Calculated properties

Formula & Symmetry & System & Method & Remark & Result \\
\hline
aqueous-phase reaction of HF2⁻ with GeH2(GeH3)-GeH3 (Ge cluster model) that breaks the Ge-Ge bond & - & direct path (no adduct), 1 extra explicit water, 1 M etchant & B3LYP-D4/C-PCM & this method missed its lab check; a lower path may exist; with so few waters the barrier may be far off; ωB97M-V's barriers for Ge and SiGe are far above those from measured etch rates & increase in Gibbs energy at 25 °C across the pair of points setting the barrier in ωB97M-V 157.1 kJ mol⁻¹ \\
Ge(111), with one H on each top Ge atom & - & etch step (*Ge)SiHF2 → *GeF + SiHF(g) (SiHF leaving), 1.25 nm² cell & HSE06-D3(BJ)//r2SCAN+rVV10 & r2SCAN+rVV10 missed its lab check on desorption & reaction energy (products separated) 3.69 eV \\
quartz (silica) & P3221, #154 & lithium–sulfur defect pair (Li_{i}–S_{O}), total spin moment of 1 μB in the 0 charge state and 0 μB in the -1 charge state & r²SCAN & one charge is never the lowest (negative U); such values missed their lab check & emission FWHM at 0 K for hole capture in charge state -1 0.57 eV \\
short-circuited NiAl(001)/Zn0.67Mg0.33O(0001)/NiAl(001) capacitor with a wurtzite film and Ni-terminated electrodes & - & 8 cation layers, ordered alloy with the minority cation in zigzag chains, CsCl-structure NiAl electrodes strained to the film's in-plane lattice, abrupt interfaces, single domain, layer 1 at the interface the polarization points away from & r2SCAN+rVV10 & not checked against measurements & out-of-plane component of the cation–anion relative polar displacement for cation layer 7 0.61 Å; out-of-plane component of the cation–anion relative polar displacement for cation layer 8 0.69 Å \\
GaF3 in its bulk form & R-3c & etch reaction GaF3(s) + Hacnac(g) → GaF2(acnac)(g) + HF(g) (acnac = 4-iminopent-2-en-2-olate) & RPBE//r2SCAN+rVV10 & only r2SCAN+rVV10 has a lab check's verdict & overall reaction energy, normalised to the number of atoms removed 0.35 eV \\
gaseous InCl2(OCH2CF3) & - & name: dichloro(2,2,2-trifluoroethoxo)indium & G0W0@ωB97X-D3(BJ)//ωB97X-D3(BJ) & not checked against measurements & IE of occupied level 20, numbered from the top with degenerate levels merged 24.9 eV; IE of occupied level 21, numbered from the top with degenerate levels merged 26.2 eV; IE of occupied level 22, numbered from the top with degenerate levels merged 26.3 eV; IE of occupied level 23, numbered from the top with degenerate levels merged 26.5 eV; IE of occupied level 24, numbered from the top with degenerate levels merged 31.4 eV; IE of occupied level 25, numbered from the top with degenerate levels merged 39.0 eV \\
hafnium silicate & I41/amd, #141 & titanium–boron defect pair (Ti_{Hf}–B_{Si}), charge 0, spin 1/2, about Cs symmetry, nucleus: Ti with 8 O at 1.98 to 2.28 Å, part of the defect, 2.03 Å from the atom with the most spin & PBEsol on HSE06 geometries & transition-metal guests' couplings missed their lab check; a lower, rearranged state exists; much of the isotropic part may be the PAW potential's error; the orbital term is left out, and may be large & isotropic HFCC of titanium-47 2.15 MHz \\
a-InGaO (In:Ga = 1:5) & - & In atom (neighbours O at 2.07, 2.11, 2.16, 2.18, 2.24 and 2.24 Å; nearest metal Ga at 2.88 Å; 3.06 Å from the defect) at interstitial H (charge +1; as a hydroxyl; nearest metals Ga at 2.4 Å, Ga at 2.6 Å, Ga at 2.9 Å, Ga at 2.9 Å and In at 3.1 Å) & HSE06 ΔSCF on r2SCAN geometries & not checked against measurements; a learned potential made the glass; includes a lasting rearrangement of the glass; without the cell's charged background, about 0.2 eV higher per unit of positive charge & core-electron binding energy shift ΔCEBE of In 3d from the In mean in the defect-free film -0.33 eV \\
LaF3 surface with (0001) orientation & - & ligand transfer F* + SnCl4 → Cl* + SnFCl3, which hands Cl to a top La atom (originally bonded to 9 F), lateral cell area of 1.33 nm² & HSE06-D3(BJ)//r2SCAN+rVV10 & r2SCAN+rVV10 missed its lab check on barriers; a lower path may exist & barrier height measured from the adsorbed state 1.02 eV; energy of the TS referenced to the separated reactants -0.30 eV; Ea,rev (from the adsorbed products) 0.88 eV; Ea,overall (largest rise from any state to a later one, incl. desorption) 1.45 eV \\
monoclinic ZrO2 & P21/c & Ge on Zr's site, neutral & HSE06 & - & nearest-neighbor Ge–O distance 1.87 Å; spring constant for stretching between germanium and the closest oxygen atom 7.7 eV/Å²; Ge–O distance to the 2nd nearest O atom 1.88 Å; radial Ge–O force constant kr (2nd closest neighbouring O atom) 6.4 eV/Å²; 3rd shortest Ge–O interatomic distance 1.93 Å; Ge–O stretching force constant for the 3rd nearest O atom 5.0 eV/Å² \\
N dangling bond (backed by two Si) with S in place of the N near the interface of Si2N2O on Si(001) & - & 0.4 Å deep in a-Si2N2O, measured from interface 1 & r²SCAN & one site in one model; one charge is only metastable; a nearby site is lower; a lower state of another sort isn't counted; includes a wider rearrangement of the stack; its depth differs with its charge; the same calculation in HSE06 missed its lab check & Et − Ev (+1/0), Si -1.15 eV \\
In-Ga-Zn oxide (amorphous, 10:1:1 metal atomic ratio) & - & O atom (bonded to 4 In at 2.08 to 2.36 Å), no defects, quench #5 & r²SCAN & such values missed their lab check; a learned potential made the glass & C_Q(¹⁷O) 3.44 MHz; asymmetry parameter η of the electric field gradient tensor 0.79 \\
Ga-site-doped GaSb (F-43m) with 5.5×10²⁰ Al atoms per cm³ (3.12% of that sublattice) & - & neutral dopants in a periodic supercell, lattice constants fixed at the undoped r2SCAN+rVV10 values, without SOC & r²SCAN & not checked against measurements & relative conduction band velocity at EF assuming one electron per dopant (doped over undoped, with the dopant-array band-folding correction) 0.99; spectral weight of the unfolded conduction band at the level corresponding to one electron per dopant 99 %; fraction of conduction-band weight on aluminum at the level one electron per dopant would fill to 0.6 %; host CB weight on the substitution site before doping (at EF for one electron per dopant) 1.5 % \\
HF attack on a Ti(OH)3-OTi(OH)3 cluster representing TiO2 with Ti–O bond rupture in aqueous medium & - & explicit solvation by 6 further H2O, 1 mol dm⁻³ etchant, mechanism in which the metal first coordinates the new ligand & ωB97M-V/SMD//B3LYP-D4 & this method missed its lab check; the change with temperature is unreliable; the metal has fewer neighbors than in many solids, so may react far more easily than its film; the metal may hold too few waters; ωB97M-V's barriers on metals are below measured ones; forms with a further bridge, which can be much lower, were left out & activation free energy at 80 °C (largest rise from the reactants or any earlier minimum) 39.6 kJ mol⁻¹; log10 of the per-bond transition state theory rate in s⁻¹ at 80 °C in 1 M etchant 7.0 \\
hafnium substituting for indium near the interface of amorphous HfO2 on amorphous In3GaZn2O8 & - & within a-In3GaZn2O8, 0.8 Å beyond interface 2, first shell of 6 O & HISS & one site in one model; shallow levels aren't counted & lowest-formation-energy charge state across the whole amorphous In3GaZn2O8 band gap 1 e \\
Zr solute at the (20-21)[1-210] symmetrical tilt grain boundary in hcp Ru & - & area per solute atom of 0.72 nm² & r²SCAN & only its sign was checked against measurements; the host has moments that may be an artifact & Rice-Wang change in work of separation per solute atom, solute at its most stable site on either fracture surface (negative if embrittling) -0.70 eV; change in work of separation per unit area (solute at its most stable site on either fracture surface) -0.16 J/m2 \\
a-InGaO (In:Ga = 1:1) & - & Ga atom (bonded to 4 O; 2.50 Å from the defect) at interstitial H (charge +1; as a hydroxyl; nearest metals Ga at 2.5 Å, In at 2.7 Å, In at 2.7 Å, Ga at 2.8 Å and In at 3.1 Å) & HSE06 on r2SCAN geometries & such values missed their lab check; a learned potential made the glass & C_Q (e²qQ/h) of ⁷¹Ga -20.4 MHz \\
substitutional P on the Si site with added H near the Si4O5N2/Si(001) interface & - & at a depth of 3.5 Å in the Si from interface 1 & r²SCAN & one site in one model; its depth differs with its charge; not checked against measurements & binding energy relative to an isolated H atom with the Fermi level at the Si valence band maximum (positive = bound) 1.54 eV; energy required to remove H as a free atom with EF at the center of the Si bandgap 1.77 eV; H binding energy with respect to the isolated atom, Fermi energy at the conduction-band edge of Si (positive if binding is favourable) 2.14 eV \\
IGZO & P2/m, #10 & tungsten on the indium site (W_{In}), Ga and Zn ordered in rows, charge +2, spin 1/2, on the In site with 6 O at a mean 2.19 Å, about Ci symmetry, nucleus: Ga with 5 O at 1.86 to 2.11 Å, 3.64 Å from the atom with the most spin, mean of 2 alike & HSE06 & sensitive to the k-mesh; the isotropic part lacks core polarization & principal value of A(⁶⁹Ga) closest to zero 27.2 MHz; ⁶⁹Ga principal hyperfine coupling constant (second largest in magnitude) 27.3 MHz; ⁶⁹Ga A-tensor eigenvalue of largest magnitude 31.6 MHz \\
beta-Si3N4 & P63/m & Mg on Si's site next to Ti on Si's site, in its lowest form at each charge & HSE06 & not checked against measurements & (−/2−) thermodynamic transition level above the valence band edge 1.32 eV; dε(-1/-2)/dP, referenced to the VBM 1 meV/GPa; linear pressure coefficient of E_CBM − ε(-1/-2) 13 meV/GPa \\
interstitial O atom in the vicinity of the a-HfO2/a-In2O3 interface & - & charge-dependent bonding (+2: 2 In + 1 O, -2: 4 In), 1.4 Å within a-In2O3 from interface 1 & HSE06 & one site in one model; the defect moves or rebonds away from this site; its depth differs with its charge & net spin magnetic moment in charge state +2 0.00 Bohr magnetons; shortest bond length of the O atom, to O, charge state +2 1.424 Å; partial charge of the oxygen atom from intrinsic atomic orbitals, charge state +2 -0.42 e \\
HZO & Pc, #7 & hydrogen–tantalum defect pair (H_{i}–Ta_{Hf}), polar orthorhombic phase, Hf and Zr in alternate (001) planes, charge -1, spin 1/2, about C1 symmetry, nucleus: Zr with 7 O at 2.03 to 2.27 Å, 3.42 Å from the atom with the most spin & PBEsol on HSE06 geometries & - & integrated spin magnetization in the atom's Voronoi volume 0.022 electrons \\
cubic yttria & - & vacancy–silicon defect pair (V_{O}–Si_{Y}), charge +2, spin 1/2, on the Y site with 6 O at a mean 2.28 Å, about C1 symmetry, nucleus: O with 4 Y at 2.20 to 2.36 Å, 6.06 Å from the atom with the most spin & r2SCAN on HSE06 geometries & in a test radical the isotropic part was over 25% off the all-electron value & Fermi contact hyperfine coupling a_iso of ¹⁷O -11.6 MHz; ¹⁷O dipolar hyperfine coupling T (A∥ = a_iso + 2T) -1.50 MHz \\
In on Al's site near the interface of Al2O3 on As-terminated In0.5Ga0.5As(001) & - & depth 1.3 Å into a-Al2O3 above interface 1, the upper In0.5Ga0.5As(001) face with As termination, bonded to 4 O & r²SCAN & one site in one model; shallow levels aren't counted & stable charge state across the In0.5Ga0.5As band gap 0.00 e \\
4H-silicon carbide & - & fluorine–sulfur defect pair (F_{i}–S_{C}), 4H polytype, charge +1, on the C site with 4 Si at 1.88 to 1.90 Å, atom: Si with 3 C at 1.87 to 1.88 Å, 1 F at 1.91 Å and 1 S at 2.25 Å, 1.9 Å from the defect & r2SCAN ΔSCF & such values missed their lab check; the frozen core may make Si's shifts 10 to 20% too large & Si 2p binding energy shift with respect to the corresponding site in the pristine bulk 1.10 eV; ΔEB(Si 2p) relative to the perfect-crystal Si site average 1.12 eV; Si 2p BE shift due to initial-state effects, relative to the same lattice site in the pristine bulk 1.13 eV; core-hole screening component of the silicon 2p XPS chemical shift vs. the same crystallographic site in the defect-free crystal -0.03 eV \\
In-Ga-Zn oxide (amorphous, 1:4:1 metal atomic ratio) & - & 48 Ga atoms, no defects, quench #5 & HSE06 on r2SCAN geometries & such values missed their lab check; a learned potential made the glass & mean absolute C_Q(⁷¹Ga) (all sites) 16.4 MHz; average magnitude of C_Q(⁷¹Ga) for the 30 Ga atoms bonded to 4 O 16.8 MHz; average magnitude of C_Q(⁷¹Ga) for the 17 Ga atoms bonded to 5 O 16.0 MHz \\
LiF surface with (100) orientation & - & ligand transfer F* + Hacac → acac* + HF, which hands acac to a top Li atom (originally bonded to 5 F), lateral cell area of 1.18 nm² & rev-vdW-DF2//r2SCAN+rVV10 & not checked against measurements; other bonds change too & reaction energy from the separated reactants to the adsorbed products, before desorption 1.28 eV \\
gaseous TeH(NCO) & - & name: hydrido(isocyanato)tellurium & G0W0@ωB97X-D3(BJ)//ωB97X-D3(BJ) & not checked against measurements & IE of occupied level 2, numbered from the top with degenerate levels merged 11.2 eV; IE of occupied level 3, numbered from the top with degenerate levels merged 11.8 eV; IE of occupied level 4, numbered from the top with degenerate levels merged 13.4 eV; IE of occupied level 5, numbered from the top with degenerate levels merged 15.6 eV; IE of occupied level 6, numbered from the top with degenerate levels merged 15.9 eV; IE of occupied level 7, numbered from the top with degenerate levels merged 16.2 eV \\
Si-Si scission by HF2⁻(aq) (Si model cluster: SiH(SiH3)2-SiH3) & - & 6 additional explicit water molecules, 1 M etchant, associative mechanism & ωB97M-V/C-PCM//B3LYP-D4 & this method missed its lab check; the change with temperature is unreliable; rough, as its top isn't a saddle & log10 of the per-bond transition state theory rate in s⁻¹ at 80 °C in 1 M etchant -7.4 \\
surface reaction Mo((CH3)3CN)2Cl2(a) → Mo((CH3)3CN)Cl2(a) + (CH3)3CN(a) on Mo(110) with a preadsorbed Zn density of 14.3 nm⁻² & - & simulation cell of 1.75 nm² in the surface plane & optB88-vdW//rev-vdW-DF2 & the same calculation in rev-vdW-DF2 missed its lab check on clean surfaces' barriers; an adsorbed state may be short-lived; the barrier may be far too high, as the top wasn't joined to the reactant; no saddle, as the path falls straight to the products & maximum energy along the proposed reaction path, relative to the adsorbed reactant 1.11 eV \\
interstitial O2 molecule in a-InZnO with In:Zn = 1:2 & - & at a site beside a void where it rests at charge 0 as a triplet O2 molecule, with O bonded to Zn at 2.25 Å, Zn at 2.41 Å, and O bonded to no metal, Fermi level at the conduction band minimum, against O2 gas & DD-PBE0 & a learned potential made the glass; not checked against measurements, and a related check on crystals missed; without dispersion; one site in one model & E_form, charge state -2 -0.23 eV \\
a-InZnO (In:Zn = 2:1) & - & O atom (bonded to 3 In; 3.00 Å from the defect) (the higher in shift of 2 such) at an O vacancy (charge +2; the missing O was bonded to 3 In and 1 Zn; nearest metals Zn at 2.0 Å, In at 2.4 Å, In at 2.5 Å, In at 2.6 Å and In at 3.3 Å) & r²SCAN & not checked against measurements; a learned potential made the glass; without the cell's charged background, about 0.2 eV higher per unit of positive charge; with the core hole its sign may differ & initial-state O 1s core-level shift (CLS) from the mean O binding energy in the defect-free film 0.17 eV; initial-state ΔBE(O 1s) vs. the same atom without the defect 0.38 eV \\